Calculated properties

Meep, on r2SCAN+U with the gap of HSE06 run on double perovskite Ba2NiMoO6 (space group Fm-3m), gap: HSE06, wavelength: 250, period: 100, width: 30, height: 150 finished: wire grid's extinction ratio at 250 nm = 43.7 dB, wire grid's transmittance at 250 nm = 34 %